Computed values

Task: estimate the GLLB-SC result for Si3C2Ge in C2221.
Answer: hole effective mass m_h* harmonically averaged over directions 0.424 m_0

Task: estimate the optB88-vdW result for the Hf2PtCu(110) surface in P4/mmm (4.7-Å-thick slab).
Answer: near-Fermi-level density of states (DOS, window half-width ≈ 0.2 eV) 1.319 states/eV per atom

Task: estimate the revPBE result for the FeCoO2(110) surface in P4/mmm (4.2-Å-thick slab) (remark: not the ground state; doubtful: it includes the strain energy of another functional's geometry).
Answer: specific surface energy 0.31 J/m²

Task: estimate the PBE result for B substituting for Sn in zinc-blende SnC in F-43m (25% B).
Answer: calculated largest energy gap near the Fermi level 1.095 eV and calculated HOMO-LUMO gap 0.000 eV